Calculated properties

formula & symmetry & system & method & remark & result \\
\hline
full-Heusler CsK$_2$Sb & - & - & DFT (r2SCAN) & - & volume per atom 40.4 Å³/atom \\
InAu$_2$Sb & R$\bar{3}$m, rhombohedral & - & HISS & - & theoretical E$_g$ 0.00 eV \\
Ba$_2$IrPtGe & P4/nmm, tetragonal & - & HISS & - & electronic DOS in a window of about ±0.4 eV centered on the Fermi energy 0.300 states/eV per atom \\
pyrite-type PbO$_2$ & - & Nb$_\text{Pb}$, 1 in 16 & r2SCAN-L & doubtful: it includes the strain energy of another functional's geometry & substitution energy -6.81 eV \\
Ra$_2$CaSeO$_6$ & Fm$\bar{3}$m, cubic & - & DFT (PBEsol) & - & static dielectric constant 16.1 \\
Ca$_4$Ta$_4$SO$_{13}$ & Pmma, orthorhombic & far pair & vdW-DF3-opt2 & doubtful: it includes the strain energy of another functional's geometry & E$_{int}$ of the pair (< 0 for attraction) 0.358 eV \\
Sn$_3$SiAs$_4$S$_4$ & P1, triclinic & - & HSE06+D3 & - & mean nearest-neighbour (NN) distance of tin for a coordination number of 4 2.535 Å \\
TiWN$_2$(11$\bar{2}$0) & P3m1, trigonal & 7.6 Å film & vdW-DF3-opt2 & doubtful: it includes the strain energy of another functional's geometry & surface energy per unit area 1.50 J/m^2 \\
ScAlTe3 & R-3 & - & DFT (r2SCAN) & - & density ρ 5.269 g/cm³; mean NN distance 2.843 Å; a 7.122 Å; length of lattice vector c 19.57 Å; mean nearest-neighbour (NN) distance of scandium for a coordination number of 6 2.930 Å; mean nearest-neighbour (NN) distance of aluminum for a coordination number of 6 2.828 Å \\
Ta4AuC3 & P63/mmc & B substituting for C (site 2 of 2), 16.7% B & optB88-vdW & - & electronic DOS in a window of about ±0.4 eV centered on the Fermi energy 0.408 states/eV per atom \\
Rb$_6$In$_5$GeAs$_6$ & P$\bar{1}$, triclinic & middle pair & hybrid DFT (HSE06) & doubtful: it includes the strain energy of another functional's geometry & E$_{int}$ of the pair (< 0 for attraction) -0.141 eV \\
ZrVCo & Imma, orthorhombic & - & DFT (r2SCAN) & - & theoretical E$_g$ 0.00 eV \\
SrAu$_2$SnSe$_2$S$_2$ & C2, monoclinic & - & DFT (r2SCAN) & doubtful: it relaxed to a cell whose proportions differ from the given one's by over 8% & theoretical E$_g$ 1.56 eV \\
Hf$_2$B$_3$(100) & Cmcm, orthorhombic & 6.9 Å film & DFT (PBEsol) & - & surface energy per unit area 3.71 J/m^2 \\
In2Sn7 & P-31m & (10-10) surface, 14.8 Å film & DFT (r2SCAN) & - & surface energy per unit area 0.34 J/m^2 \\
CsLiTlBi(11$\bar{2}$0) & R3m, rhombohedral & 9.8 Å film & DFT (LDA) & doubtful: it includes the strain energy of another functional's geometry & surface energy per unit area 0.38 J/m^2 \\
HfZr$_2$SiC$_4$(11$\bar{2}$0) & P3m1, trigonal & 3.4 Å film & hybrid DFT (HSE06) & - & surface energy per unit area 1.20 J/m^2 \\
ScSbS$_3$ & C2/m, monoclinic & - & DFT (LDA) & - & volume per atom 20.1 Å³/atom \\
Ba$_2$CuGa$_3$Ge$_4$ & P$\bar{4}$m2, tetragonal & Ge$_\text{i}^{×}$, 30-atom cell & hybrid DFT (HSE06) & - & electronic DOS in a window of about ±0.4 eV centered on the Fermi energy 0.240 states/eV per atom \\
Cu$_3$SbSe$_4$ & I$\bar{4}$2m, tetragonal & Pt$_\text{Sb}$, 1 in 4 & r2SCAN+D3(BJ) & - & substitution energy 0.52 eV \\
Zr$_6$N$_5$O(010) & C2/m, monoclinic & 9.7 Å film & DFT (r2SCAN) & - & electronic DOS in a window of about ±0.2 eV centered on the Fermi energy 0.515 states/eV per atom \\
Y$_3$Cu$_2$Zn$_4$(110) & C2/m, monoclinic & 7.9 Å film & DFT (r2SCAN) & - & work function Φ 3.62 eV \\
Y$_3$AlN & Cmcm, orthorhombic & Vac$_\text{Y}^{×}$ (15-fold site), 30-atom cell & hybrid DFT (HSE06) & - & electronic DOS in a window of about ±0.4 eV centered on the Fermi energy 0.486 states/eV per atom \\
SrBeAsH & P4/nmm, tetragonal & - & DFT (PBEsol) & - & theoretical largest energy gap near the Fermi level 1.014 eV; theoretical E$_{LUMO}$ − E$_{HOMO}$ 1.014 eV \\
BeZnS2 & I-42d & (110) surface, 7.2 Å film & hybrid DFT (HSE06) & - & VBM depth below vacuum 7.02 eV \\
K2IrO4 & C2/m & (001) surface, 17.4 Å film & DFT (PBEsol) & - & surface energy per unit area 0.38 J/m^2 \\
delta-Sb$_2$Te & - & Rh$_\text{Sb}$ (site 1 of 3), 1 in 24 & r2SCAN+D3(BJ)-ATM & - & electronic DOS in a window of about ±0.4 eV centered on the Fermi energy 0.285 states/eV per atom \\
RhAg$_2$Zn$_5$(100) & I4/mmm, tetragonal & 5.9 Å film & DFT (r2SCAN) & - & mean NN distance 2.613 Å; film thickness t from the outermost nuclear positions 4.175 Å; minimum nearest-neighbour distance 2.522 Å \\
AuCoF$_6$ & P$\bar{1}$, triclinic & two-dimensional crystal, 2 layers & rVV10 & - & net magnetization 0.50 Bohr magnetons per atom \\
RaPbTeO$_6$ & P312, trigonal & - & DFT (r2SCAN) & - & volume per atom 17.3 Å³/atom \\
Ti$_2$SbS & R3m, rhombohedral & Sb$_\text{i}^{×}$, 52-atom cell, from the pure elements & hybrid DFT (HSE06) & doubtful: it includes the strain energy of another functional's geometry & defect formation enthalpy ΔH$_f$ 5.66 eV \\
BaCuS2 & P4/mmm & - & DFT (r2SCAN) & - & C$_{33}$ 87.60 GPa; C$_{44}$ 28.97 GPa; Voigt-Reuss-Hill Poisson ratio ν$_{VRH}$ 0.284; polycrystalline longitudinal sound velocity 4.597 km/s; v$_t$ (polycrystal) 2.526 km/s; Debye temperature (elastic) 289.7 K \\